First-principles data

rhombohedral YTlSe2 (yttrium thallium selenide) (space group R-3m)
functional: PET-OMAD-S (machine-learned potential)
mean phonon thermal conductivity κph at a temperature of 300 K: 1.239 W m-1 K-1
lattice thermal conductivity perpendicular to the c axis at 300 K: 1.308 W m-1 K-1
c-axis phonon thermal conductivity κph at T = 300 K: 1.100 W m-1 K-1
isotropic average of the lattice thermal conductivity tensor at 300 K in the absence of isotopic disorder: 1.243 W m-1 K-1

cubic Be4TeSe3 (space group P-43m)
functional: PET-OMAD-S+D3(BJ) (machine-learned potential)
mean phonon thermal conductivity κph at a temperature of 300 K: 62.77 W m-1 K-1
isotropic average of the lattice thermal conductivity tensor at 300 K in the absence of isotopic disorder: 95.51 W m-1 K-1

ZrTa2C3 (space group Immm)
functional: PET-OMAD-S (machine-learned potential)
cell volume per atom: 11.4 A^3/atom

L11 PtCu (space group R-3m)
functional: GGA-PBE
cell volume per atom: 14.0 A^3/atom

BeZn2S2Se (space group P3m1)
functional: GW (G₀W₀@LDA)
calculated band gap Eg: 2.90 eV

cubic In4SbP3 (space group P-43m)
functional: GGA-PBE
remark: doubtful: it includes the strain energy of another functional's geometry
mixing enthalpy with respect to F-43m InP and F-43m InSb: 43.09 meV per atom

trigonal Co-Ag-Al compound CoAgAl3 (space group P3m1)
functional: EAM (force field)
lowest optical phonon frequency at Γ (imaginary shown as negative): 85.02 cm-1

L12 VIr3
functional: PET-OMAD-S (machine-learned potential)
bulk modulus K: 323 GPa

hexagonal LaBr3 (space group P63/m)
functional: RPBE
polycrystalline shear modulus in the Voigt-Reuss-Hill approximation: 10.64 GPa
Hill-averaged Young's modulus: 27.56 GPa
c11: 29.64 GPa
c12: 11.26 GPa
c13: 23.92 GPa

tetragonal IrS2 (iridium sulfide) (space group P42/mnm)
functional: DFT-LDA
density of states N(E) averaged over approximately EF ± 0.2 eV: 0.972 states/eV per atom

trigonal Ag-Ga compound Ag2Ga3 (space group P-3m1)
functional: GGA-PBEsol
density of states N(E) averaged over approximately EF ± 0.2 eV: 0.386 states/eV per atom
c11: 85.27 GPa
c12: 80.38 GPa
c13: 65.18 GPa
c33: 95.98 GPa
c44: -1.33 GPa

Ti3AlB (space group Pm-3m)
functional: GGA-PBEsol
electron-phonon coupling constant λ: 0.392
conduction-electron mean free path at 300 K: 3.141 nm